Computed values

- CsBeF3(100) slab (P2_12_12_1, orthorhombic), 4.8 Å film: r2SCAN meta-GGA surface energy 0.20 J/m^2
- PdAsO4 (I41md), (110) surface, 4.6 Å film: GGA-PBEsol surface energy 0.57 J/m^2
- Ti4TaAl5 (P2/m), (110) surface, 10.3 Å film: HSE06 hybrid DFT (remark: doubtful: it includes the strain energy of another functional's geometry) surface energy 2.28 J/m^2
- MgIn2 (C2/c), (001) surface, 20.6 Å film: vdW-DF3-opt2 (remark: doubtful: it includes the strain energy of another functional's geometry) surface energy 0.62 J/m^2
- ScZr3Cu4 (P4/mmm), (110) surface, 11.3 Å film: HSE06 hybrid DFT (remark: doubtful: it includes the strain energy of another functional's geometry) surface energy 1.60 J/m^2
- Be3N2 (P63/mmc), (10-10) surface, 7.4 Å film: SCAN+rVV10 (remark: doubtful: it includes the strain energy of another functional's geometry) surface energy 2.02 J/m^2
- layered perovskite Sr2TiO4(001) slab, 6.3 Å film: rigid-ion Morse (force field) surface energy 0.68 J/m^2
- Al2WO6(11-20) slab (P-31m, trigonal), 7.2 Å film: r2SCAN meta-GGA (remark: doubtful: the cell's symmetry or starting geometry may have kept it from a lower structure) surface energy 1.59 J/m^2
- perovskite SrHfS3 (Pnma), (100) surface, 14.1 Å film: HISS+SOC (remark: doubtful: it includes the strain energy of another functional's geometry) surface energy 0.66 J/m^2
- Y6Al2C(111) slab (Fm-3m, cubic), 22.1 Å film: r2SCAN meta-GGA surface energy 1.07 J/m^2
- ordered MgS0.5Te0.5(110) slab (I-42d, tetragonal), 6.4 Å film: GGA-PBEsol surface energy 0.49 J/m^2
- Pt2Si3(10-10) slab (P6_3/mmc, hexagonal), 10.1 Å film: SevenNet-l3i5 (machine-learned potential) surface energy 1.37 J/m^2